DFT results

SbFeO3 (R3m) by PET-OMat-S (machine-learned potential) (remark: without LO-TO splitting) => ω_max(Γ) 632 cm-1